Computed values

Calculations on the reaction AlCl3(CO)* + CO(g) → AlCl3(CO)2* at a top Al atom (originally bonded to 3 O) on bare amorphous Al2O3 (1.11 nm² cell) with HSE06-D3(BJ)//r2SCAN+rVV10 (remark: not checked against measurements; a state may be metastable; one patch of a glass that a learned potential made) yield a reaction energy of the ligand's uptake of 0.30 eV. Calculations on the reaction Ca(C2H5)* + F* + C2H6(g) → Ca(C2H5)2* + HF(g) at a top Ca atom (originally bonded to 7 F) on (111)-oriented CaF2 surface (1.52 nm² cell) with r2SCAN+rVV10 (remark: not checked against measurements) yield a reaction energy of the ligand's uptake of 3.35 eV. With rev-vdW-DF2//r2SCAN+rVV10, we obtain for the reaction Al* + F* + iPrOH(g) → Al(OiPr)* + HF(g) at the added Al atom (originally bonded to 5 F) on α-AlF3(01-12) plus one AlF3 unit (1.92 nm² cell) (remark: not checked against measurements) a reaction energy of the ligand's uptake of -0.14 eV. With HSE06-D3(BJ)//r2SCAN+rVV10, we obtain for the reaction HfI* + F* + SiI4(g) → HfI2* + SiFI3(g) at the added Hf atom (originally bonded to 6 F) on HfF4(100) slab with one more HfF4 unit (1.52 nm² cell) (remark: not checked against measurements) a reaction energy of the ligand's uptake of -0.15 eV. With rev-vdW-DF2//r2SCAN+rVV10, we obtain for the reaction Sn* + F* + iPrOH(g) → Sn(OiPr)* + HF(g) at a top Sn atom (originally bonded to 5 O and 1 F) on surface-fluorinated rutile-type SnO2(110) with an areal F density of 9.3 nm⁻² (1.29 nm² cell) (remark: not checked against measurements; a state may be metastable; sensitive to the slab's thickness) a reaction energy of the ligand's uptake of 0.07 eV. Calculations on the reaction Ga(HCOO)* + Cl* + HCOOH(g) → Ga(HCOO)2* + HCl(g) at a top Ga atom (originally bonded to 3 N and 2 Cl) on GaN(0001):Cl (3 Cl per 4 top Ga) (1.05 nm² cell) with HSE06-D3(BJ)//r2SCAN+rVV10 (remark: not checked against measurements; a state may be metastable; the polar slab has an unscreened field) yield a reaction energy of the ligand's uptake of 3.38 eV. With ωB97M-V//r2SCAN+rVV10, we obtain for the reaction Zr* + pyridine(g) → Zr(py)* (py = pyridine) at a top Zr atom (originally bonded to 6 F; already out on the surface, 6.4 Å from its lattice site) on fluorinated monoclinic ZrO2(-111), with 18.0 F per nm² (in a rebuilt form of the surface, 1.33 nm² cell) (remark: not checked against measurements; includes a rearrangement of the surface; the surface has many rebuilt forms, and lower ones may exist; the surface is metastable, as it has a lower form) a reaction energy of the ligand's uptake of -1.82 eV. Calculations on the reaction Cd* + TMEDA(g) → Cd(TMEDA)* (TMEDA = tetramethylethylenediamine) at a top Cd atom (originally bonded to 7 F) on (111)-oriented CdF2 surface (1.50 nm² cell) with ωB97M-V//r2SCAN+rVV10 (remark: not checked against measurements) yield a reaction energy of the ligand's uptake of -1.51 eV. With rev-vdW-DF2//r2SCAN+rVV10, we obtain for the reaction GaI2* + F* + HI(g) → GaI3* + HF(g) at the added Ga atom (originally bonded to 6 F) on GaF3(01-12) slab with one more GaF3 unit (2.01 nm² cell) (remark: not checked against measurements; a state may be metastable) a reaction energy of the ligand's uptake of -0.15 eV. Calculations on the reaction In* + CH3SH(g) → In(SCH3)* + H* (on O) at a top In atom (originally bonded to 5 O) on clean (111) surface of bixbyite In2O3 (1.78 nm² cell) with RPBE//r2SCAN+rVV10 (remark: not checked against measurements; a state may be metastable) yield a reaction energy of the ligand's uptake of -0.68 eV. With rev-vdW-DF2//r2SCAN+rVV10, we obtain for the reaction Zr(NH3)* + NH3(g) → Zr(NH3)2* at a top Zr atom (originally bonded to 6 F) on β-ZrF4(-111) surface (1.80 nm² cell) (remark: not checked against measurements; a state may be metastable) a reaction energy of the ligand's uptake of -0.85 eV. Calculations on the reaction Mn(OiPr)* + Cl* + iPrOH(g) → Mn(OiPr)2* + HCl(g) at a top Mn atom (originally bonded to 5 Cl) on (10-14)-oriented MnCl2 surface (1.58 nm² cell) with r2SCAN+rVV10 (remark: not checked against measurements) yield a reaction energy of the ligand's uptake of 0.51 eV.